Computed values

As4S4TeSe [#44], -3% [100] uniaxial strain by r2SCAN+D3(BJ) → lattice constant a 6.106 Å, lattice constant b 6.399 Å, lattice constant c 14.04 Å, density 3.840 g/cm³, mean distance to the nearest neighbour 2.324 Å, shortest distance from As to its first shell of neighbours 2.256 Å
cadmium pyrovanadate [#12] by revPBE → calculated band gap 2.50 eV
VNb2ScB4 [#1] by DFT (PBE) → volume 11.2 Å³ per atom
bismuth monotelluride [#225], biaxial ε_∥ = +1.5%, (110) plane by PW91 → density of states within about 0.2 eV of the Fermi level 0.842 states/eV per atom
Si2GeC [#8], at 16 GPa by PBE+D3 → volume 13.5 Å³ per atom
Zn8S7Se [#6] by DFT (PBE) → lattice constant a 6.705 Å, lattice constant b 3.871 Å, lattice constant c 12.70 Å, density 4.162 g/cm³, mean distance to the nearest neighbour 2.364 Å, β of the conventional cell 90.00 °
γ-zirconium monohydride by DFT (r2SCAN) → density of states within about 0.2 eV of the Fermi level 0.469 states/eV per atom, mean Fermi velocity 3.899 10⁵ m/s
TiHfPb2O6 [#44] by hybrid DFT (HSE06) → calculated band gap 3.85 eV